According to HSE12s, the (110) facet of V₄CrMn intermetallic in P4/mmm (4.1 Å film) has a DOS within ~0.2 eV of E_F of 1.128 states/eV per atom.
According to MS-B86bl, the (110) facet of lanthanum yttrium nickel germanide (LaYNi₂Ge₄) in Amm2 (5.9 Å film) has a DOS within ~0.2 eV of E_F of 0.474 states/eV per atom.
According to r2SCAN meta-GGA, the (010) ordered Hg₀.₂Zn₀.₈S₀.₄Te₀.₆ surface in Cm (8.3 Å film) has a CBM depth below vacuum of 3.60 eV.
At the r2SCAN meta-GGA level, the (010) facet of Zr₆IrCu₅ intermetallic in Cmmm (20.4 Å film) shows a vacuum work function of 3.73 eV.